Within DFT-r2SCAN, CaMnPdAs$_{2}$ in I$\bar{4}$m2, no. 119 is found to have a V/N of 19.3 Å3/atom. Zr2NiRhCu2In2 in P-4m2 was studied in DFT-r2SCAN, where its V/N equals 16.3 Å3/atom. Within r2SCAN+rVV10, KBr·H$_{2}$O in Pmma, no. 51 is found to have a V/N of 20.2 Å3/atom. Within r2SCAN+U+rVV10, Tl2WI2Cl4 in C2/m is found to have a V/N of 30.5 Å3/atom. MnPtGe in Pnma, no. 62 was studied in DFT-r2SCAN, where its V/N equals 16.2 Å3/atom. Within DFT-r2SCAN, LaFeP$_{2}$ in P4/nmm, no. 129 is found to have a V/N of 18.8 Å3/atom. RbAgMoO$_{4}$ in P2$_{1}$/m, no. 11 was studied in DFT-r2SCAN, where its V/N equals 19.3 Å3/atom. Within DFT-r2SCAN, LaCu6Ga6 in Immm is found to have a V/N of 14.9 Å3/atom. CuPdGaO$_{4}$ in Imma, no. 74 was studied in r2SCAN+U, where its V/N equals 10.8 Å3/atom. Within DFT-r2SCAN, RhPtAg in P4/nmm is found to have a V/N of 15.3 Å3/atom. Within r2SCAN+rVV10, Rb$_{2}$MgZnCl$_{6}$ in R$\bar{3}$m, no. 166 is found to have a V/N of 24.7 Å3/atom. CsRbNaAs in P6$_{3}$mc, no. 186 was studied in r2SCAN+rVV10, where its V/N equals 37.1 Å3/atom.